DFT results

r2SCAN predicts that τ-Sc2Ni21B6 has a Curie temperature of 33 K and a magnon bandwidth of 33 meV. r2SCAN shifted to the HSE06 gap predicts that Na2Nb3F9 [C2/m, no. 12] has an efficiency of an ideal solar cell 0.5 μm thick by direct absorption of 8.0 %.